formula & space group & case & method & result & experiment \\
\hline
rhombohedral gallium aluminum phosphide (GaAlP2) & R3m & - & DFT-r2SCAN & lattice parameter along the a axis 3.862 angstrom; unit-cell parameter c 37.83 angstrom & - \\
monoclinic Cd5S3Se2 & Cm & - & DFT-PBE & lattice parameter along the a axis 7.393 angstrom; cell length b 4.269 angstrom; unit-cell parameter c 17.63 angstrom & - \\
2H-zinc sulfide & - & sulfur-site arsenic (As_S), 1 in 18 & DFT-PBE & lattice parameter along the a axis 3.845 angstrom; unit-cell parameter c 6.350 angstrom; average of the 4 shortest interatomic distances from the doping site 2.420 angstrom; volume change per atom 0.870 % & - \\
monoclinic hafnium zirconium titanium nitride (HfZr2TiN4) & P2/m & nitrogen-site carbon (C_N) (next to 2 Hf, 1 Ti and 3 Zr), 1 in 16 & DFT-PBEsol & lattice parameter along the a axis 5.457 angstrom; cell length b 3.162 angstrom; unit-cell parameter c 5.488 angstrom; average of the 6 shortest interatomic distances from the doping site 2.225 angstrom; volume change per atom 0.528 % & - \\
tetragonal manganese rhodium oxide (MnRh2O4) & I41/amd & manganese-site iron (Fe_Mn), 1 in 4 & DFT-r2SCAN & lattice parameter along the a axis 6.073 angstrom; unit-cell parameter c 8.626 angstrom; average of the 4 shortest interatomic distances from the doping site 2.004 angstrom; volume change per atom -0.622 % & - \\
GaS (gallium(II) sulfide) & - & 2D sheet & DFT-PBE & lattice parameter along the a axis 3.625 angstrom; mean NN distance 2.358 angstrom; out-of-plane distance between the outermost atoms 4.644 angstrom; mean Ga–neighbor distance (4 nearest neighbors) 2.386 angstrom & - \\
chalcopyrite NaPN2 & I-42d & phosphorus-site antimony (Sb_P), 1 in 8 & DFT-PBEsol & lattice parameter along the a axis 5.022 angstrom; unit-cell parameter c 7.208 angstrom; average of the 4 shortest interatomic distances from the doping site 1.961 angstrom; volume change per atom 5.107 % & - \\
orthorhombic NiAl3 (nickel trialuminide) & Cmmm & nickel-site palladium (Pd_Ni), 25% Pd & DFT-PBEsol & lattice parameter along the a axis 5.236 angstrom; cell length b 7.553 angstrom; unit-cell parameter c 2.869 angstrom; average of the 12 shortest interatomic distances from the doping site 2.755 angstrom; volume change per atom 2.039 % & - \\
trigonal indium gallium aluminum antimonide (InGaAlSb3) & P3m1 & - & DFT-PBE & lattice parameter along the a axis 4.499 angstrom; unit-cell parameter c 11.03 angstrom; theoretical density 4.955 g/cc; mean NN distance 2.720 angstrom; closest atom–atom distance 2.687 angstrom & - \\
NaCrSe2 & R-3m & - & DFT-PBE & lattice parameter along the a axis 3.778 angstrom; unit-cell parameter c 20.48 angstrom; theoretical density 4.584 g/cc; mean NN distance 2.676 angstrom; closest atom–atom distance 2.569 angstrom & a = 3.729 Å (α-NaFeO2 type, hexagonal axes) \\
monoclinic GeSi3O8 & C2/m & oxygen-site nitrogen (N_O) (site 1 of 3), 12.5% N & DFT-PBEsol & lattice parameter along the a axis 8.543 angstrom; cell length b 5.506 angstrom; unit-cell parameter c 4.278 angstrom; average of the 3 shortest interatomic distances from the doping site 1.831 angstrom; volume change per atom 1.762 % & - \\
monoclinic Al4SbPAs2 & Pm & - & DFT-PBEsol & lattice parameter along the a axis 5.735 angstrom; cell length b 4.063 angstrom; unit-cell parameter c 8.141 angstrom & - \\